Relaxed structures from a DFT study of the etch step (*O)2SiCl2 + HCl(g) + H2O(g) → (*O)SiCl3 + *OH + H2O(g) (HCl breaking the Si-O back bond, with H2O as the proton's relay; once the site has reacted with 1 HCl) on α-cristobalite SiO2(101) with 4.9 single silanols per nm²

They can include metastable forms, forms that only their symmetry keeps from distorting, and reference structures, such as a clean host or a free molecule. Many lattices were held, and may come from another functional. Learned potentials proposed many of the starting structures, and made any amorphous part.

A slab (3 Cl, 19 H, 64 O and 32 Si atoms), relaxed in r2SCAN+rVV10 with the first 40 atoms held:
118
Lattice="12.8567 0 0 -2.0524 12.6918 0 0 0 25" pbc="T T F"
H 7.08 2.814 6
H 3.353 5.987 6
H -0.375 9.16 6
H 8.755 12.333 6
H 1.73 0.184 6.474
H 10.859 3.357 6.474
H 7.132 6.53 6.474
H 3.405 9.703 6.474
O 5.86 1.102 7.332
O 2.133 4.275 7.332
O 11.262 7.448 7.332
O 7.535 10.621 7.332
Si 6.589 2.542 7.355
Si 2.862 5.715 7.355
Si -0.866 8.888 7.355
Si 8.264 12.061 7.355
Si 2.254 0.295 7.843
O 9.267 0.518 7.774
Si 11.383 3.467 7.843
O 5.539 3.691 7.774
Si 7.656 6.64 7.843
O 1.812 6.864 7.774
Si 3.929 9.813 7.843
O 10.941 10.037 7.774
O 0 2.816 7.898
O 9.129 5.989 7.898
O 5.402 9.162 7.898
O 1.675 12.335 7.898
Si 5.232 0.017 8.345
O 2.383 1.84 8.29
Si 1.505 3.19 8.345
O 11.512 5.013 8.29
Si 10.634 6.363 8.345
O 7.785 8.186 8.29
Si 6.907 9.536 8.345
O 4.058 11.358 8.29
O 7.806 2.577 8.414
O 4.078 5.75 8.414
O 0.351 8.923 8.414
O 9.481 12.096 8.414
Si 9.105 1.722 8.838
Si 1.652 8.062 8.849
Si 10.776 11.238 8.842
O 10.41 2.676 8.87
Si 5.376 4.892 8.852
O 6.684 5.84 8.868
O 2.95 9.024 8.865
O -0.774 12.192 8.868
O 1.478 3.922 9.77
O 10.675 7.005 9.827
O 6.985 10.158 9.822
O 5.253 0.572 9.901
O 8.899 1.137 10.324
O 5.179 4.292 10.342
O 1.482 7.444 10.332
O 10.544 10.647 10.323
O 5.598 8.443 11.241
Si 0.991 3.719 11.281
O 9.337 5.328 11.314
Si 10.074 6.768 11.301
Si 6.287 9.909 11.258
Si 4.601 0.441 11.382
O 0.457 2.202 11.42
O 5.169 11.031 11.538
O 1.753 11.737 11.472
O 3.602 1.693 11.634
O -0.137 4.798 11.685
O 9.033 7.952 11.654
O 11.128 0.776 11.751
Si 9.602 1.299 11.764
Si 5.775 4.472 11.839
Si 2.044 7.65 11.837
Si -1.716 10.815 11.812
O 7.249 3.818 11.941
O -0.275 10.099 11.902
H 5.553 11.857 11.885
O 3.51 7.012 12.028
O 9.641 2.852 12.222
O 2.289 3.957 12.201
O 5.914 6.028 12.228
O 2.171 9.223 12.178
O -1.481 12.369 12.198
Si 12.608 1.063 12.308
Si 8.768 4.206 12.321
Si 5.046 7.391 12.345
O 11.249 6.829 12.408
O 7.474 9.972 12.373
Si 1.218 10.507 12.377
O 5.679 0.529 12.643
O 8.75 0.336 12.748
Si 3.395 2.902 12.708
Si 8.794 9.127 12.741
Si -0.29 5.969 12.81
O 1.011 6.918 12.842
O 10.082 10.115 12.827
O 4.808 3.679 12.875
H 7.229 12.69 13.516
O 8.934 4.859 13.815
O 5.167 8.001 13.843
O 12.508 1.528 13.873
O 1.171 10.931 13.941
O 2.745 2.361 14.093
Si 6.149 0.407 14.173
H 6.058 8.172 14.173
O 8.464 8.508 14.215
H 0.477 1.862 14.256
O -0.468 5.351 14.296
H 8.507 4.382 14.533
H 11.548 4.913 14.462
H 9.017 7.781 14.519
H 1.817 10.534 14.531
H 3.245 1.718 14.617
Cl 4.963 11.331 14.622
H 11.177 0.327 14.678
Cl 7.265 1.994 14.785
H 8.747 11.529 14.751
O 8.366 12.414 14.764
Cl 4.605 0.451 15.548

A slab (3 Cl, 17 H, 63 O and 32 Si atoms), relaxed in r2SCAN+rVV10 with the first 40 atoms held:
115
Lattice="12.8567 0 0 -2.0524 12.6918 0 0 0 25" pbc="T T F"
H 7.08 2.814 6
H 3.353 5.987 6
H -0.375 9.16 6
H 8.755 12.333 6
H 1.73 0.184 6.474
H 10.859 3.357 6.474
H 7.132 6.53 6.474
H 3.405 9.703 6.474
O 5.86 1.102 7.332
O 2.133 4.275 7.332
O 11.262 7.448 7.332
O 7.535 10.621 7.332
Si 6.589 2.542 7.355
Si 2.862 5.715 7.355
Si -0.866 8.888 7.355
Si 8.264 12.061 7.355
Si 2.254 0.295 7.843
O 9.267 0.518 7.774
Si 11.383 3.467 7.843
O 5.539 3.691 7.774
Si 7.656 6.64 7.843
O 1.812 6.864 7.774
Si 3.929 9.813 7.843
O 10.941 10.037 7.774
O 0 2.816 7.898
O 9.129 5.989 7.898
O 5.402 9.162 7.898
O 1.675 12.335 7.898
Si 5.232 0.017 8.345
O 2.383 1.84 8.29
Si 1.505 3.19 8.345
O 11.512 5.013 8.29
Si 10.634 6.363 8.345
O 7.785 8.186 8.29
Si 6.907 9.536 8.345
O 4.058 11.358 8.29
O 7.806 2.577 8.414
O 4.078 5.75 8.414
O 0.351 8.923 8.414
O 9.481 12.096 8.414
Si 9.109 1.725 8.836
Si 5.374 4.892 8.849
Si 1.653 8.062 8.848
Si 10.776 11.238 8.845
O 10.411 2.68 8.869
O 6.684 5.838 8.868
O 2.951 9.025 8.866
O -0.773 12.189 8.866
O 1.489 3.923 9.77
O 10.66 6.986 9.835
O 6.979 10.152 9.826
O 5.259 0.568 9.904
O 8.928 1.143 10.327
O 5.149 4.286 10.331
O 1.479 7.446 10.329
O 10.539 10.65 10.326
O 5.613 8.399 11.242
O 0.387 2.154 11.305
Si 0.945 3.671 11.257
O 9.308 5.299 11.316
Si 10.049 6.742 11.306
Si 6.268 9.877 11.25
Si 4.563 0.413 11.364
O 1.711 11.707 11.386
O 5.102 10.959 11.506
O 3.561 1.661 11.612
O -0.178 4.757 11.661
O 9.01 7.934 11.65
H 5.424 11.844 11.744
Si 9.59 1.284 11.79
Si 5.735 4.444 11.832
Si 2.021 7.639 11.843
Si -1.742 10.805 11.827
O 11.101 0.746 11.87
O 7.206 3.784 11.917
O -0.308 10.07 11.927
O 3.493 7.015 12.038
O 2.21 3.877 12.232
O 5.882 5.992 12.246
O 2.126 9.208 12.211
O -1.498 12.357 12.215
Si 12.615 1.069 12.33
O 9.574 2.823 12.283
Si 8.712 4.192 12.329
Si 1.193 10.513 12.344
O 11.222 6.784 12.417
Si 5.035 7.368 12.356
O 7.451 9.985 12.372
O 8.686 0.285 12.71
O 5.603 0.468 12.659
Si 3.356 2.853 12.706
Si 8.765 9.108 12.744
Si -0.311 5.921 12.797
O 0.982 6.886 12.822
O 10.051 10.092 12.823
O 4.759 3.648 12.855
H 7.109 12.274 13.17
O -0.221 1.652 13.84
O 8.83 4.877 13.808
O 5.177 7.987 13.846
O 1.253 11.097 13.857
O 2.752 2.289 14.101
Si 6.085 0.354 14.188
H 0.653 1.899 14.181
H 6.075 8.137 14.17
O 8.403 8.448 14.19
O -0.436 5.296 14.283
H 11.715 4.66 14.432
H 8.895 7.66 14.446
H 8.415 4.408 14.537
H 3.266 1.657 14.626
H 1.33 10.475 14.584
Cl 4.932 11.289 14.618
Cl 7.226 1.951 14.734
Cl 4.608 0.439 15.627
